Simulation summary

1. SrAgP3O9 in P-1: r²SCAN average Ag Bader charge 0.75 e, average Sr Bader charge 1.72 e, average P Bader charge 3.87 e, average O Bader charge -1.56 e
2. Sc3AuSi3 in C2/m: r²SCAN average Sc Bader charge 1.51 e, average Au Bader charge -1.57 e, average Si Bader charge -0.99 e
3. Zn2AlCr3Se8 in R-3m: r²SCAN average Zn Bader charge 0.84 e, average Al Bader charge 2.24 e, average Cr Bader charge 1.29 e, average Se Bader charge -0.97 e
4. ordered CaIn0.5Ga3.5 in P-4m2: r²SCAN average Ca Bader charge 1.42 e, average In Bader charge -0.09 e, average Ga Bader charge -0.39 e
5. Ca3Pd3Au in Cmcm: r²SCAN average Ca Bader charge 1.37 e, average Pd Bader charge -1.08 e, average Au Bader charge -0.88 e
6. Mg3Rh4B2 in P2/m: r²SCAN average Mg Bader charge 1.58 e, average Rh Bader charge -1.19 e, average B Bader charge 0.00 e
7. V3Ni5Sb5 in C2: r²SCAN average V Bader charge 1.12 e, average Ni Bader charge -0.62 e, average Sb Bader charge -0.05 e
8. FeP2O7 in C2/m: r²SCAN+U average Fe Bader charge 2.07 e, average P Bader charge 3.89 e, average O Bader charge -1.41 e
9. Pd5Pt in C2/m: r²SCAN average Pd Bader charge 0.04 e, average Pt Bader charge -0.21 e
10. LaYCu2GeSi in P3m1: r²SCAN average La Bader charge 1.53 e, average Y Bader charge 1.75 e, average Cu Bader charge -0.50 e, average Ge Bader charge -1.16 e, average Si Bader charge -1.11 e
11. SrLa2YSe4 in P2/m: r²SCAN+rVV10 average Sr Bader charge 1.40 e, average La Bader charge 1.53 e, average Y Bader charge 1.77 e, average Se Bader charge -1.56 e
12. CuScS2 in R3m: r²SCAN average Cu Bader charge 0.53 e, average Sc Bader charge 1.82 e, average S Bader charge -1.18 e
13. SrLa6Te8 in Fm-3m: r²SCAN+rVV10 average Sr Bader charge 1.43 e, average La Bader charge 1.58 e, average Te Bader charge -1.37 e
14. Ca2PdPt3Si4 in P-4m2: r²SCAN average Ca Bader charge 1.43 e, average Pd Bader charge -0.69 e, average Pt Bader charge -1.85 e, average Si Bader charge 0.84 e
15. SrY2Zn6 in P6/mmm: r²SCAN average Sr Bader charge 1.30 e, average Y Bader charge 1.64 e, average Zn Bader charge -0.76 e
16. Lu3Os4Si13 in Pm-3n: r²SCAN average Lu Bader charge 1.75 e, average Os Bader charge -1.94 e, average Si Bader charge 0.19 e